Compound & Space group & Case & Method & Result \\
\hline
Al4P3As & I-42m & -1% biaxial strain in the (001) plane & GFN1-xTB (tight binding) & ΔE vs. the undeformed cell 1.341 meV per atom; mean in-plane stress σ$_∥$ (positive = tensile) -1.014 GPa \\
In$_2$WB$_2$ & Imm2 & - & MACE-MPA-0 (machine-learned potential) & polycrystalline shear modulus in the Voigt-Reuss-Hill approximation 35.15 GPa; VRH-averaged elastic modulus E 95.08 GPa \\
Os$_2$B$_3$C & Pmn2$_1$ & - & PET-OMat-S (machine-learned potential) & formation enthalpy 0.19 eV atom⁻¹ \\
yttrium monoaluminate & R32 & - & r2SCAN & calculated band gap 5.25 eV \\